LiTa2O5 (Pmmn) was studied in DFT-LDA (remark: doubtful: it includes the strain energy of another functional's geometry), where its formation enthalpy equals -3.07 eV per atom.
Within r2SCAN meta-GGA, Pd4SiGe3 (Pm) is found to have a formation enthalpy of -0.45 eV per atom.
Within SevenNet-0 (machine-learned potential), ZnHfO3 (R3c) is found to have a formation enthalpy of -2.67 eV per atom.
ilmenite-type lithium tantalate (R-3) was studied in DFT (PBE) (remark: doubtful: it includes the strain energy of another functional's geometry), where its formation enthalpy equals -2.76 eV per atom. In the lab, LiTaO3 (hexagonal, R3c) shows a formation enthalpy of -1419.2 kJ/mol (298 K).
Within LAK, Ga3PAsSb (P3m1) is found to have a formation enthalpy of -0.38 eV per atom.
Within PBE+D4, InGaSe2 (R3m) is found to have a formation enthalpy of -0.48 eV per atom.
Y2PICl2 (Pmmm) was studied in DFT (PBEsol), where its formation enthalpy equals -1.58 eV per atom.
KBa4Bi3O (I4/mcm) was studied in revPBE+D3(BJ) (remark: doubtful: it includes the strain energy of another functional's geometry), where its formation enthalpy equals -1.27 eV per atom.
YVO3 (Pnma) (Pnma starting geometry) was studied in DFT (PBEsol), where its formation enthalpy equals -3.06 eV per atom.
Within MS2, SnSi2 (P3m1) (remark: doubtful: it includes the strain energy of another functional's geometry) is found to have a formation enthalpy of 0.19 eV per atom.
HfPdTe2S2 (P2/m) was studied in PET-OMat-S (machine-learned potential), where its formation enthalpy equals -0.60 eV per atom.
Within PET-OMat-S (machine-learned potential), RbCuInN2 (P-4m2) is found to have a formation enthalpy of 0.43 eV per atom.
Within PBE+U, LuCuNiO4 (C2/c) is found to have a formation enthalpy of -2.12 eV per atom.
Cd3MnSe4 (Pmm2) was studied in MACE-MPA-0 (machine-learned potential), where its formation enthalpy equals -0.59 eV per atom.
CdSnS2 (P-6m2) was studied in rev-vdW-DF2, where its formation enthalpy equals -0.36 eV per atom.
Within PBEsol+D3(BJ), ordered SnS0.25Se1.75 (Pm) (remark: doubtful: it includes the strain energy of another functional's geometry) is found to have a formation enthalpy of -0.38 eV per atom.
zinc-blende tin monosulfide was studied in DFT-LDA, where its formation enthalpy equals -0.22 eV per atom. Experimentally, SnS (Pnma) has a formation enthalpy of -100 kJ/mol (298 K).
Cs2Pb2Cl3Br3 (P-4m2) was studied in optB88-vdW (remark: doubtful: it includes the strain energy of another functional's geometry), where its formation enthalpy equals -1.68 eV per atom.
Within DFT (PBE), PbGe7 (P3m1) is found to have a formation enthalpy of 0.11 eV per atom.
GeReS2Se2 (P3m1) was studied in SevenNet-0 (machine-learned potential) (remark: doubtful: it includes the strain energy of another functional's geometry), where its formation enthalpy equals -0.21 eV per atom.
W2TiRuO8 (Cm) was studied in revTPSS (remark: doubtful: it includes the strain energy of another functional's geometry), where its formation enthalpy equals -1.83 eV per atom.
ordered GeIn0.5Ga1.5S4 (C222) was studied in RPBE (remark: doubtful: it includes the strain energy of another functional's geometry), where its formation enthalpy equals -0.21 eV per atom.
Within DFT (PBE), TaNbCN (P4/mmm) is found to have a formation enthalpy of -0.79 eV per atom.
ZrPtSe4 (P-3m1) was studied in DFT (PBE) (remark: doubtful: it includes the strain energy of another functional's geometry), where its formation enthalpy equals -0.85 eV per atom.
Within DFT (PBE), Au5AgSn6 (P-3m1) is found to have a formation enthalpy of -0.17 eV per atom.
tungsten ditelluride (Pa-3) was studied in DFT-LDA (remark: doubtful: it includes the strain energy of another functional's geometry), where its formation enthalpy equals 0.46 eV per atom. Experimentally, WTe2 (Pmn21) has a formation enthalpy of -38 kJ/mol (single crystal, 298.15 K, fluorine combustion calorimetry).
Within WC, ZrNb4C2N3 (R3m) (remark: doubtful: it includes the strain energy of another functional's geometry) is found to have a formation enthalpy of -1.09 eV per atom.
Within r²SCAN+rVV10, InB2N3 (Fmm2) (remark: doubtful: it includes the strain energy of another functional's geometry) is found to have a formation enthalpy of -0.41 eV per atom.
ilmenite lithium niobate was studied in r2SCAN meta-GGA, where its formation enthalpy equals -2.77 eV per atom. As measured, LiNbO3 (hexagonal, R3c) has a formation enthalpy of -1365.2 kJ/mol, or -2.8299 eV/atom (298 K).
Within r2SCAN meta-GGA, defect pyrochlore silver tantalate is found to have a formation enthalpy of -2.17 eV per atom.
Within rSCAN, ordered PbZr0.5Ti0.5O3 (P4/mmm) (remark: doubtful: it includes the strain energy of another functional's geometry) is found to have a formation enthalpy of -2.63 eV per atom.
ZnGe2HfO5 (P3m1) was studied in DFT-LDA (remark: doubtful: it includes the strain energy of another functional's geometry), where its formation enthalpy equals -1.92 eV per atom.